Computed values

Formula & System & Method & Remark & Result \\
\hline
β-Si$_3$N$_4$(0001) with 6.0 NH$_2$/nm² and 6.0 NH/nm² & band of the antisymmetric N-H stretch of weakly hydrogen-bonded NH2 bonded to Si (6 modes per cell) at the reacting site before the step N-H* + HfBr4 → N-HfBr3* + HBr, simulation cell of 1.5 nm² & r2SCAN+rVV10 & not checked against measurements & absolute IR intensity A per cell (E-field perpendicular to the surface) 22 km/mol \\
wurtzite GaN with 16.7% In on the cation sublattice & (0001)-oriented film at 0% epitaxial strain, biaxial, one Ga$_{40}$In$_8$N$_{48}$ special quasirandom structure, uniform switching through the hexagonal layered (h-BN-type) phase & r²SCAN & not checked against measurements & barrier height for polarization switching 542.1 meV per formula unit; relative energy of the reversed state (initial state = 0, dopants not redistributed) 0.1 meV per formula unit; ½ΔP on switching, c-axis component 128.1 μC cm⁻² \\
Zr–O bond cleavage in Zr(OH)$_3$-OZr(OH)$_3$ (a cluster model of ZrO$_2$) by F⁻ in aqueous solution & 2 additional explicit water molecules, 1 M etchant, pathway in which the metal first binds the incoming group & ωB97M-V/C-PCM//B3LYP-D4 & this method missed its lab check; the metal has fewer neighbors than in many solids, so may react far more easily than its film; the metal may hold too few waters; ωB97M-V's barriers on metals are below measured ones; forms with a further bridge, which can be much lower, were left out & Gibbs free energy of activation ΔG‡ at 25 °C for the greatest climb from the reactants or any previously reached minimum 77.6 kJ mol⁻¹; log10 of the pseudo-first-order Eyring rate constant per bond in s⁻¹ at 25 °C and 1 mol/L etchant -0.8 \\
bare Ge(100)-p(2×2), buckled-dimer reconstruction & reaction NH3 → NH2* + H* (dissociative adsorption), surface supercell of 1.28 nm² & transition-state theory on rev-vdW-DF2//r2SCAN+rVV10 & r2SCAN+rVV10 missed its lab check on barriers & log10 of the reaction rate per free site in s⁻¹ from the gas at 1 Torr and 200 °C 0.0; log10 of the reaction rate per free site in s⁻¹ from the gas at 1 Torr and 300 °C 0.3; log10 of the reaction rate per free site in s⁻¹ from the gas at 1 Torr and 400 °C 0.6; lg(k/s⁻¹), adsorbed state → TS, at 100 °C -2.0; lg(k/s⁻¹), adsorbed state → TS, at 200 °C 1.0; lg(k/s⁻¹), adsorbed state → TS, at 300 °C 2.9 \\
adsorbed TaF$_5$ on Si-terminated TaSi$_2$(10-12) carrying 17.7 pre-adsorbed Ta per nm² & A = 1.53 nm² & rev-vdW-DF2 & this method missed its lab check on clean surfaces; an adsorbed state may be short-lived; the layer has a lower arrangement that the search missed & ΔE$_{ads}$ (negative for stable adsorption) -4.69 eV; adsorption energy difference from the bare surface (positive if weaker) -3.97 eV \\
cyclo[CH(O)CH2CH2CHCHCH2CH2CH] adsorbed on Pt(111) & - & rev-vdW-DF2 & this method missed its lab check & formation energy w.r.t. H$_2$O(g) + CH$_4$(g) + H$_2$(g) 7.30 eV \\
gaseous PdF3 & name: palladium trifluoride & G0W0@ωB97X-D3(BJ)//ωB97X-D3(BJ) & not checked against measurements & binding energy of the occupied level numbered 13 from the HOMO, degenerate sets counted once 17.7 eV; binding energy of the occupied level numbered 14 from the HOMO, degenerate sets counted once 18.1 eV; binding energy of the occupied level numbered 15 from the HOMO, degenerate sets counted once 35.7 eV; binding energy of the occupied level numbered 16 from the HOMO, degenerate sets counted once 36.5 eV \\
one Ga atom on free-standing monolayer 1H-MoTe2 with two Te vacancies, one in each face and as close as they can be & - & HSE06+rVV10 on r2SCAN+rVV10 geometries & not checked against measurements; leaving the opening costs more; at its deepest site the atom has taken the place of one Mo, which it pushed off & energy barrier for passing through the monolayer from its lowest-energy site 1.29 eV \\